## BaIrRhB₂(1 0 0) surface [I-4m2], 7.8 Å film
r2SCAN+SOC results
WF: 3.67 eV

## Ca2ScPd4Ge3 [P-4m2]
AM05 results
remark: doubtful: it includes the strain energy of another functional's geometry
formation energy: -0.76 eV/atom

## MnFe₂Pt₂Ni₅ [C2/m]
optPBE-vdW results
density of states N(E) averaged over approximately EF ± 0.4 eV: 1.013 states/eV per atom
spin polarization near EF: -28.10 %
maximum site-projected spin moment: 3.220 μB

## NbVO₄ [Pmc2₁]
LDA results
remark: doubtful: it includes the strain energy of another functional's geometry
formation energy: -2.80 eV/atom

## InGaS₂Se(0 1 0) surface [Cm], 3.8 Å film
r2SCAN+SOC results
electron affinity χ: 3.67 eV

## double perovskite La₂NiPtO₆(0 1 0) surface, 8.5 Å film
PBEsol results
maximum site-projected spin moment: 0.753 μB

## Ag₂SnAsSe₄ [P1], point defect Vac_{Ag}⁰ (site 1 of 2), 32-atom cell, from the pure elements
r2SCAN results
remark: doubtful: the cells may differ in a second way, such as a distortion that only some of them made, so their differences needn't come from the stated change
E_form: 0.23 eV

## SnPt₂S₂Se₄ [C2/m], isolated sheet, 1 layer
r2SCAN results
remark: doubtful: it includes the strain energy of another functional's geometry
formation energy: -0.47 eV/atom

## CoCu₆ [R-3m]
rMS-RPBEl results
density of states N(E) averaged over approximately EF ± 0.4 eV: 0.401 states/eV per atom
spin polarization near EF: -25.62 %
maximum site-projected spin moment: 1.790 μB

## Pt₃Cu₂Al₁₀ [C2/m]
BEEF-vdW results
remark: doubtful: the k-mesh, or the interpolation on it, may be too coarse
density of states N(E) averaged over approximately EF ± 0.4 eV: 0.359 states/eV per atom

## Hf₅MoRu₄ [P4/mmm]
PBEsol results
remark: without LO-TO splitting
highest phonon wavenumber at q = 0 (without LO–TO splitting): 220 cm⁻¹

## RbHgBiBr₆ [P312]
PBEsol results
electron effective mass: 0.71 m₀